Q: What does HSE give for Ir2Mo3O12 (iridium molybdenum oxide) [No. 167]?
A: The computed minimum vertical gap between the valence and conduction bands is 2.86 eV, the computed band gap in the presence of spin-orbit coupling is 2.39 eV, the theoretical density is 4.87 g/cm³ and the E_compound − E_competing phases is -30 meV per atom.